Simulation summary

YCuF6 (space group R-3), neutral F vacancy, 32-atom cell by DFT (PBEsol) -> net spin moment of the cell 7 μB, largest spin moment on one atom 1.155 μB